ordered AlSb0.75As0.25 (space group P-43m), Cu_Al center, alloy with ordered site occupancies; r2SCAN+rVV10; d_min(Cu–As), q = -1 2.40 Å; Cu off-site displacement, q = -1 0.09 Å
InAl3As4 (space group P-43m), Cu on Al's site, an ordered alloy; DD-RSH-CAM; d_min(Cu–As), q = 0 2.43 Å; Cu off-site displacement, q = 0 0.09 Å; d_min(Cu–As), q = -1 2.48 Å; Cu off-site displacement, q = -1 0.01 Å; d_min(Cu–As), q = -2 2.42 Å; Cu off-site displacement, q = -2 0.01 Å